Computed values

| Crystal | Symmetry | Theory | Result |
|---|---|---|---|
| Sc8Ni2Zn | C2/m | DFT-r2SCAN | resistivity–mean free path product along the worst axis 74.3 ×10⁻¹⁶ Ω m² |
| Sr4CrRe2O12 | R-3m | r2SCAN+U | resistivity–mean free path product along the worst axis 123 ×10⁻¹⁶ Ω m²; spin polarization of the current -100 % |
| Ca8IrPd2 | Cm | DFT-r2SCAN | resistivity–mean free path product along the worst axis 40.2 ×10⁻¹⁶ Ω m² |
| Ca2PtCu4Ge3 | P-4m2 | DFT-r2SCAN | resistivity–mean free path product along the worst axis 58.7 ×10⁻¹⁶ Ω m² |